{"compound": "reaction Ni(CH3CH(CH3)NCHCHNC(CH3)CH3)* → Ni* + CH3CH(CH3)NCHCHNC(CH3)CH3* on Ni/Si-terminated NiSi(010) (axes b < a < c)", "method": "harmonic transition-state theory on optB88-vdW//rev-vdW-DF2", "remark": "the same calculation in rev-vdW-DF2 missed its lab check on barriers; only an estimate, as no saddle converged", "log₁₀ of the forward rate constant k_f (s⁻¹) at 200 °C": 2.6, "log₁₀ of the forward rate constant k_f (s⁻¹) at 300 °C": 4.5, "log₁₀ of the forward rate constant k_f (s⁻¹) at 400 °C": 5.8, "log10 of the reverse rate constant in s⁻¹ at 300 °C, per site at unit coverages": 3.0}
{"compound": "formation of adsorbed HCl from RuCl* and H*, leaving Ru*, on Al/Ru-terminated RuAl(110)", "method": "harmonic transition-state theory on optB88-vdW//rev-vdW-DF2", "remark": "the same calculation in rev-vdW-DF2 missed its lab check on barriers; the path's real top is probably higher; probably too high; only an estimate, as no saddle converged", "log10 of the forward rate coefficient in s⁻¹ per surface site at 200 °C, for unit coverages of the reactants": -10.5, "log10 of the forward rate coefficient in s⁻¹ per surface site at 300 °C, for unit coverages of the reactants": -6.0, "log10 of the forward rate coefficient in s⁻¹ per surface site at 400 °C, for unit coverages of the reactants": -2.9, "log10 of the reverse rate constant in s⁻¹ at 300 °C, per site at unit coverages": 10.1}
{"compound": "H transfer from adsorbed SiHBr2 to the Mo/Si-terminated tetragonal MoSi2(110) surface to give SiBr2* and H*", "method": "harmonic transition-state theory on r²SCAN+rVV10//rev-vdW-DF2", "remark": "the same calculation in rev-vdW-DF2 missed its lab check on barriers", "log₁₀ of the forward rate constant k_f (s⁻¹) at 200 °C": 5.9, "log₁₀ of the forward rate constant k_f (s⁻¹) at 300 °C": 7.2, "log₁₀ of the forward rate constant k_f (s⁻¹) at 400 °C": 8.2, "log10 of the reverse rate constant in s⁻¹ at 300 °C, per site at unit coverages": 6.7}
{"compound": "reaction MoH(Cp)* → MoH* + (Cp)* on Si-terminated Mo5Si3(110)", "method": "harmonic transition-state theory on optB88-vdW//rev-vdW-DF2", "remark": "the same calculation in rev-vdW-DF2 missed its lab check on barriers; the saddle has no imaginary mode on a rigid slab", "log₁₀ of the forward rate constant k_f (s⁻¹) at 200 °C": -14.9, "log₁₀ of the forward rate constant k_f (s⁻¹) at 300 °C": -10.0, "log₁₀ of the forward rate constant k_f (s⁻¹) at 400 °C": -6.6, "log10 of the reverse rate constant in s⁻¹ at 300 °C, per site at unit coverages": 11.1}
{"compound": "surface reaction (CH3)3CNH2(ads) + O(ads) → CH3C(CH2)(CH3)NH2(ads) + OH(ads) on Mo(110) bearing 10.7 preadsorbed O per nm²", "system": "1.12 nm² cell", "method": "harmonic transition-state theory on RPBE//rev-vdW-DF2", "remark": "the layer has a lower arrangement that the search missed; the layer rearranges into a higher form than its reference, and a lower one may exist; may be too fast, as any rise to the separated fragments isn't counted", "log10 of the forward rate coefficient in s⁻¹ per surface site at 200 °C, for unit coverages of the reactants": -6.0, "log10 of the forward rate coefficient in s⁻¹ per surface site at 300 °C, for unit coverages of the reactants": -2.8, "log10 of the forward rate coefficient in s⁻¹ per surface site at 400 °C, for unit coverages of the reactants": -0.6}
{"compound": "the reaction Ir(cyclo[CCH2CH2CHCHCH2CH2CH])(Cp)* → Ir(Cp)* + cyclo[CCH2CH2CHCHCH2CH2CH]* on Ir(100)", "method": "harmonic transition-state theory on rev-vdW-DF2", "remark": "this method missed its lab check on barriers; an adsorbate's ring lies on the surface, and has nearly left its metal; the saddle is mainly another motion than the bond's breaking; further bonds break past the saddle", "log₁₀ of the forward rate constant k_f (s⁻¹) at 200 °C": 3.2, "log₁₀ of the forward rate constant k_f (s⁻¹) at 300 °C": 5.1, "log₁₀ of the forward rate constant k_f (s⁻¹) at 400 °C": 6.5}
{"compound": "the reaction AlCl3* → AlCl2* + Cl* on Al-terminated Al3Ta(110) precovered with 17.2 Al per nm²", "system": "1.4 nm² cell", "method": "harmonic transition-state theory on RPBE//rev-vdW-DF2", "remark": "the saddle has no imaginary mode on a rigid slab; may be too fast, as any rise to the separated fragments isn't counted", "log₁₀ of the forward rate constant k_f (s⁻¹) at 200 °C": 10.0, "log₁₀ of the forward rate constant k_f (s⁻¹) at 300 °C": 10.5, "log₁₀ of the forward rate constant k_f (s⁻¹) at 400 °C": 10.8, "log10 of the reactive sticking coefficient at 300 °C": -2.2}
{"compound": "reaction Ru(cymene)* → Ru* + cymene* on Ru(10-15)", "system": "cymene: p-cymene", "method": "harmonic transition-state theory on optB88-vdW//rev-vdW-DF2", "remark": "the same calculation in rev-vdW-DF2 missed its lab check on barriers; an adsorbate's ring lies on the surface, and has nearly left its metal; DFT didn't follow the whole path; an earlier saddle may be higher", "log₁₀ of the forward rate constant k_f (s⁻¹) at 200 °C": 1.3, "log₁₀ of the forward rate constant k_f (s⁻¹) at 300 °C": 3.5, "log₁₀ of the forward rate constant k_f (s⁻¹) at 400 °C": 5.0}
{"compound": "SiH2I2* → SiH2I* + I* on a RuSi(110) slab (CsCl type, Ru/Si-terminated) with a preadsorbed O coverage of 12.3 nm⁻²", "system": "0.97 nm² cell", "method": "harmonic transition-state theory on RPBE//rev-vdW-DF2", "remark": "the surface itself rearranges; the layer rearranges into a lower form than its reference; it may split as it lands; the layer has a lower arrangement that the search missed; counts from the reactant's rearranged layer; the search may have missed a lower arrangement of the layer; may include a further rebuilding of the surface; the reactant is unbound in this method, so this means little", "log₁₀ of the forward rate constant k_f (s⁻¹) at 200 °C": -8.2, "log₁₀ of the forward rate constant k_f (s⁻¹) at 300 °C": -4.5, "log₁₀ of the forward rate constant k_f (s⁻¹) at 400 °C": -1.9}
{"compound": "scission of surface-bound CCHCH2CHCCHCHCO into surface-bound CHCHCCHCH2CHC and CO on Pt(111)", "method": "harmonic transition-state theory on rev-vdW-DF2", "remark": "this method missed its lab check on barriers", "log₁₀ of the forward rate constant k_f (s⁻¹) at 200 °C": 5.9, "log₁₀ of the forward rate constant k_f (s⁻¹) at 300 °C": 7.4, "log₁₀ of the forward rate constant k_f (s⁻¹) at 400 °C": 8.4, "log10 of the reverse rate constant in s⁻¹ at 300 °C, per site at unit coverages": 1.1}
{"compound": "dissociation of surface-bound cyclo[C(CHCH2)CHCHCHCH] into cyclo[C(CHCH)CHCHCHCH]* and H* on Ni2Al3(10-11) terminated by Al", "method": "harmonic transition-state theory on rev-vdW-DF2", "remark": "this method missed its lab check on barriers", "log₁₀ of the forward rate constant k_f (s⁻¹) at 200 °C": -4.0, "log₁₀ of the forward rate constant k_f (s⁻¹) at 300 °C": -1.0, "log₁₀ of the forward rate constant k_f (s⁻¹) at 400 °C": 1.2, "log10 of the reverse rate constant in s⁻¹ at 300 °C, per site at unit coverages": 0.7}
{"compound": "reaction Pt(CH2CHCH2)2* → Pt(CH2CHCH2)(CH2CHCH)* + H* on Si-terminated PtSi(011) (axes b < a < c) precovered with 3.8 CH3 per nm²", "system": "1.58 nm² cell", "method": "harmonic transition-state theory on RPBE//rev-vdW-DF2", "remark": "the layer rearranges into a higher form than its reference, and a lower one may exist; the barrier may be too high, as the path starts above the reactants' lowest state; the barrier may be too low, as DFT didn't follow the whole path; may be too fast, as any rise to the separated fragments isn't counted", "log₁₀ of the forward rate constant k_f (s⁻¹) at 200 °C": -0.4, "log₁₀ of the forward rate constant k_f (s⁻¹) at 300 °C": 2.0, "log₁₀ of the forward rate constant k_f (s⁻¹) at 400 °C": 3.7}
{"compound": "reaction Al(Me-amd)(CH3)* → Al(Me-amd)* + CH3* on Al/Cu-terminated η2-CuAl(001) (axes b < c < a)", "system": "Me-amd: N,N'-dimethylacetamidinate", "method": "harmonic transition-state theory on RPBE//rev-vdW-DF2", "log₁₀ of the forward rate constant k_f (s⁻¹) at 200 °C": 4.0, "log₁₀ of the forward rate constant k_f (s⁻¹) at 300 °C": 5.7, "log₁₀ of the forward rate constant k_f (s⁻¹) at 400 °C": 6.9, "log10 of the reverse rate constant in s⁻¹ at 300 °C, per site at unit coverages": 13.1}
{"compound": "dissociation of Mo(NH)(PF3)4* into Mo(NH)(PF3)3* and PF3* on Mo/N-terminated β-Mo2N(001)", "method": "harmonic transition-state theory on r²SCAN+rVV10//rev-vdW-DF2", "remark": "the same calculation in rev-vdW-DF2 missed its lab check on barriers; a bond is so stretched that an adsorbate may be little more than its pieces; further bonds break past the saddle", "log₁₀ of the forward rate constant k_f (s⁻¹) at 200 °C": 12.5, "log₁₀ of the forward rate constant k_f (s⁻¹) at 300 °C": 12.5, "log₁₀ of the forward rate constant k_f (s⁻¹) at 400 °C": 12.5}
{"compound": "the reaction Zn(iPr-amd)(C2H5)* → Zn(iPr-amd)* + C2H5* on Cu(111)", "system": "iPr-amd: N,N'-diisopropylacetamidinate", "method": "harmonic transition-state theory on rev-vdW-DF2", "remark": "this method missed its lab check on barriers", "log₁₀ of the forward rate constant k_f (s⁻¹) at 200 °C": 5.4, "log₁₀ of the forward rate constant k_f (s⁻¹) at 300 °C": 6.6, "log₁₀ of the forward rate constant k_f (s⁻¹) at 400 °C": 7.5, "log10 of the reverse rate constant in s⁻¹ at 300 °C, per site at unit coverages": 4.2, "log10 of the reactive sticking coefficient at 300 °C": -0.9}
{"compound": "*HfI4 + *H → *HfI3 + *HI on the mixed Hf/N-terminated HfN(100) surface", "method": "harmonic transition-state theory on r²SCAN+rVV10//rev-vdW-DF2", "remark": "the same calculation in rev-vdW-DF2 missed its lab check on barriers; freeing the products takes more than this barrier; a reactant or product has no intact minimum", "log10 of the forward rate coefficient in s⁻¹ per surface site at 200 °C, for unit coverages of the reactants": -17.6, "log10 of the forward rate coefficient in s⁻¹ per surface site at 300 °C, for unit coverages of the reactants": -12.1, "log10 of the forward rate coefficient in s⁻¹ per surface site at 400 °C, for unit coverages of the reactants": -8.3}
{"compound": "elementary step SiH3CH3(ads) → SiH2CH3(ads) + H(ads) on CH2CHCH2-precovered (2.9 nm⁻²) δ-Ni2Si(100) with Ni termination, indexed in the b < a < c setting", "system": "1.05 nm² cell", "method": "harmonic transition-state theory on r²SCAN+rVV10//rev-vdW-DF2", "remark": "the same calculation in rev-vdW-DF2 missed its lab check on clean surfaces' barriers; the layer rearranges into a higher form than its reference, and a lower one may exist", "log₁₀ of the forward rate constant k_f (s⁻¹) at 200 °C": 13.0, "log₁₀ of the forward rate constant k_f (s⁻¹) at 300 °C": 13.1, "log₁₀ of the forward rate constant k_f (s⁻¹) at 400 °C": 13.1, "log10 of the reverse rate constant in s⁻¹ at 300 °C, per site at unit coverages": 11.4, "common logarithm of the reaction probability per surface collision from the gas phase at 300 °C, layer blocking not included": 0.0}
{"compound": "decomposition of Si2H6* to SiH3SiH2* + H* over silicon-terminated Mo3Si(110) with preadsorbed bromine (7.4 atoms/nm²)", "system": "1.35 nm² cell", "method": "harmonic transition-state theory on rev-vdW-DF2", "remark": "this method missed its lab check on clean surfaces' barriers; the layer rearranges into a higher form than its reference, and a lower one may exist", "log₁₀ of the forward rate constant k_f (s⁻¹) at 200 °C": 1.9, "log₁₀ of the forward rate constant k_f (s⁻¹) at 300 °C": 3.4, "log₁₀ of the forward rate constant k_f (s⁻¹) at 400 °C": 4.6, "common logarithm of the reaction probability per surface collision from the gas phase at 300 °C, layer blocking not included": -9.2}
{"compound": "reaction CoCp(CO)2* → CoCp(CO)* + CO* on Co/Si-terminated CoSi(100) precovered with 15.4 H per nm²", "system": "1.56 nm² cell", "method": "harmonic transition-state theory on RPBE//rev-vdW-DF2", "remark": "the barrier may be too high, as the path starts above the reactants' lowest state; may be too fast, as any rise to the separated fragments isn't counted; the reactant is unbound in this method, so this means little", "log₁₀ of the forward rate constant k_f (s⁻¹) at 200 °C": 2.9, "log₁₀ of the forward rate constant k_f (s⁻¹) at 300 °C": 4.6, "log₁₀ of the forward rate constant k_f (s⁻¹) at 400 °C": 5.8}
{"compound": "*CH3N(CH3)CH2CHNCH3 → *CH3N(CH3)CH2CHNCH2 + *H on NiAl(100) (Al-terminated)", "method": "harmonic transition-state theory on optB88-vdW//rev-vdW-DF2", "remark": "the same calculation in rev-vdW-DF2 missed its lab check on barriers", "log₁₀ of the forward rate constant k_f (s⁻¹) at 200 °C": 7.1, "log₁₀ of the forward rate constant k_f (s⁻¹) at 300 °C": 8.2, "log₁₀ of the forward rate constant k_f (s⁻¹) at 400 °C": 8.9, "log10 of the reverse rate constant in s⁻¹ at 300 °C, per site at unit coverages": 6.1, "log10 of the reactive sticking coefficient at 300 °C": 0.0}
{"compound": "decomposition of surface-bound Rh(CH2CHCH2)3 to surface-bound Rh(CH2CHCH2)2(CH2CHCH) and H on Rh(111) with 1.9 coadsorbed CH2CHCH2 per nm²", "system": "1.57 nm² cell", "method": "harmonic transition-state theory on optB88-vdW//rev-vdW-DF2", "remark": "the same calculation in rev-vdW-DF2 missed its lab check on clean surfaces' barriers; the barrier may be far too high, as the path may not begin at the reactant's lowest pose; may be too fast, as any rise to the separated fragments isn't counted", "log₁₀ of the forward rate constant k_f (s⁻¹) at 200 °C": 3.4, "log₁₀ of the forward rate constant k_f (s⁻¹) at 300 °C": 5.2, "log₁₀ of the forward rate constant k_f (s⁻¹) at 400 °C": 6.5}
{"compound": "surface reaction SiH2Cl2* → SiH2Cl* + Cl* over Si-terminated NbSi2(10-12) with a preadsorbed Cl density of 9.1 per nm²", "system": "1.53 nm² cell", "method": "harmonic transition-state theory on r²SCAN+rVV10//rev-vdW-DF2", "remark": "the same calculation in rev-vdW-DF2 missed its lab check on clean surfaces' barriers; the surface itself rearranges; the layer rearranges into a lower form than its reference; an adsorbed state may be short-lived; it may split as it lands; the layer has a lower arrangement that the search missed; counts from the reactant's rearranged layer; the top may be too high, as its layer is in a higher form than the reactant's; the search may have missed a lower arrangement of the layer; may include a further rebuilding of the surface; only an estimate, as no saddle converged", "log₁₀ of the forward rate constant k_f (s⁻¹) at 200 °C": -10.1, "log₁₀ of the forward rate constant k_f (s⁻¹) at 300 °C": -6.5, "log₁₀ of the forward rate constant k_f (s⁻¹) at 400 °C": -4.1}
{"compound": "the reaction cyclo[CCCHCHCHCH]* → cyclo[CCCCHCHCH]* + H* on Si/Ti-terminated C54-TiSi2(131) (axes a < b < c)", "method": "harmonic transition-state theory on r²SCAN+rVV10//rev-vdW-DF2", "remark": "the same calculation in rev-vdW-DF2 missed its lab check on barriers", "log₁₀ of the forward rate constant k_f (s⁻¹) at 200 °C": 0.3, "log₁₀ of the forward rate constant k_f (s⁻¹) at 300 °C": 2.6, "log₁₀ of the forward rate constant k_f (s⁻¹) at 400 °C": 4.2, "log10 of the reverse rate constant in s⁻¹ at 300 °C, per site at unit coverages": 6.8}
{"compound": "ScBr3* + H* → ScBr2* + HBr* step on Sc/Si-terminated ScSi(010) in the c < a < b axis setting", "method": "harmonic transition-state theory on rev-vdW-DF2", "remark": "this method missed its lab check on barriers; the path's real top is probably higher; probably too high; only an estimate, as no saddle converged", "log10 of the forward rate coefficient in s⁻¹ per surface site at 200 °C, for unit coverages of the reactants": -19.4, "log10 of the forward rate coefficient in s⁻¹ per surface site at 300 °C, for unit coverages of the reactants": -13.4, "log10 of the forward rate coefficient in s⁻¹ per surface site at 400 °C, for unit coverages of the reactants": -9.2}
{"compound": "the reaction CH3CCHCCH2* → CH2CCH* + CH3C* on Al/Cu-terminated θ-CuAl2(101)", "method": "harmonic transition-state theory on rev-vdW-DF2", "remark": "this method missed its lab check on barriers; the surface itself rearranges; a much lower path may exist", "log₁₀ of the forward rate constant k_f (s⁻¹) at 200 °C": -5.2, "log₁₀ of the forward rate constant k_f (s⁻¹) at 300 °C": -2.1, "log₁₀ of the forward rate constant k_f (s⁻¹) at 400 °C": 0.2, "log10 of the reverse rate constant in s⁻¹ at 300 °C, per site at unit coverages": 4.3}
{"compound": "the reaction CH3CH2CH3* → CH3CH2CH2* + H* on Al-terminated D023-ZrAl3(110)", "method": "harmonic transition-state theory on RPBE//rev-vdW-DF2", "remark": "the reactant is unbound in this method, so this means little", "log₁₀ of the forward rate constant k_f (s⁻¹) at 200 °C": -3.1, "log₁₀ of the forward rate constant k_f (s⁻¹) at 300 °C": -0.5, "log₁₀ of the forward rate constant k_f (s⁻¹) at 400 °C": 1.3}
{"compound": "dissociation of adsorbed cyclo[CH(SiCl3)CHCHCHCH] into adsorbed cyclo[CH(SiCl2)CHCHCHCH] and adsorbed Cl on the Si-terminated (210) surface of HfSi (cell axes ordered b < c < a)", "method": "harmonic transition-state theory on RPBE//rev-vdW-DF2", "remark": "the reactant is unbound in this method, so this means little", "log₁₀ of the forward rate constant k_f (s⁻¹) at 200 °C": 3.7, "log₁₀ of the forward rate constant k_f (s⁻¹) at 300 °C": 5.0, "log₁₀ of the forward rate constant k_f (s⁻¹) at 400 °C": 6.0}
{"compound": "elementary step SiBrCH3* → CH3* + SiBr* over silicon-terminated ZrSi2(021) indexed with c < a < b", "method": "harmonic transition-state theory on r²SCAN+rVV10//rev-vdW-DF2", "remark": "the same calculation in rev-vdW-DF2 missed its lab check on barriers", "log₁₀ of the forward rate constant k_f (s⁻¹) at 200 °C": -2.9, "log₁₀ of the forward rate constant k_f (s⁻¹) at 300 °C": -0.2, "log₁₀ of the forward rate constant k_f (s⁻¹) at 400 °C": 1.7, "log10 of the reverse rate constant in s⁻¹ at 300 °C, per site at unit coverages": -5.4}